RPBE//r2SCAN+rVV10 run on F-terminated Si(100)-(2×1), one F per dimer atom, etch step F(g) → F (on its neighbour Si), with none of the surface's bonds parted (the first reaction of F• near the C-Si back bond of (*Si)2(*SiF)CF; C in place of the reacting Si atom), 1.18 nm² surface cell (remark: not checked against measurements; a structure isn't fully relaxed; its electronic state is in doubt) finished: reaction energy with the separated reactants as the zero of energy = -3.21 eV
RPBE on r2SCAN+rVV10 geometries run on one In atom on free-standing pristine graphene, at 6% biaxial tension (remark: the same calculation in r2SCAN+rVV10 missed its lab check) finished: depth of the deepest binding site below the free-atom energy (positive if bound) = 0.89 eV, penetration transition-state energy vs. free atom = 8.52 eV